Computed values

strontium orthogermanate (Sr₂GeO₄) (#14)
functional: AM05
remark: doubtful: it includes the strain energy of another functional's geometry
ΔH_f: -2.63 eV/atom